Computed values

compound & symmetry & functional & remark & average electron effective mass [m_e] \\
\hline
Li$_4$HF$_3$ & Pm$\bar{3}$m & GGA-PBEsol & - & 1.25 \\
KSc$_2$NbO$_6$ & C2/m & MGGAC & doubtful & 1.68 \\